Simulation summary

At the DFT (LDA) level, a S_Te center in Cd2HgSe2Te in P3m1 (substituted fraction x = 1/4) shows a computed gap between the highest occupied and lowest unoccupied levels of 0.000 eV.
According to DFT-HSE06, Ba substituting for Rb (site 2 of 2) in Rb2Po3 in Cc (1 in 12) has a computed gap between the highest occupied and lowest unoccupied levels of 0.000 eV.
At the DFT-HSE06 level, a Cd_Tl center (next to 3 F and 3 O) in Tl3TeO3F3 in R3 (substituted fraction x = 1/9) shows a computed gap between the highest occupied and lowest unoccupied levels of 1.428 eV, a net spin magnetization integrated over the cell of 1 μ_B and a max. atomic spin moment m_s of 0.311 μ_B.
At the CAM-B3LYP level, a neutral Pb vacancy in K4PbF6 in R-3c (44-atom cell) shows a computed gap between the highest occupied and lowest unoccupied levels of 5.208 eV.